Simulation summary

crystal; symmetry; theory; average distance from Ag to its 6 nearest neighbors [Å]
AgAl; P21/m; r2SCAN; 2.730